r²SCAN predicts that HO2Pu in P21/m has a shortest O–H distance of 0.96 Å and a shortest Pu–O distance of 2.35 Å.